siloxane-terminated α-quartz SiO2(0001), bare, etch step (*O)SiF3 + HCl(g) → *OH + SiClF3(g) (HCl breaking the last Si-O back bond; once the site has reacted with 3 HF), simulation cell of 1.44 nm² / HSE06-D3(BJ)//r²SCAN+rVV10 (remark: one edge is a state of the slab's back) / calculated initial thin-slab band gap including surface states: 7.43 eV / vacuum-aligned HOMO level of the starting slab: -9.52 eV / E_LUMO (slab, before reaction, vs. vacuum): -2.09 eV / calculated E_g of the thin slab at the TS, surface states included: 6.57 eV / calculated band gap E_g of the thin slab after reaction (surface states included, any gas-phase product removed): 7.26 eV / vacuum-referenced energy of the slab's highest occupied state after reaction and desorption of any volatile product: -9.16 eV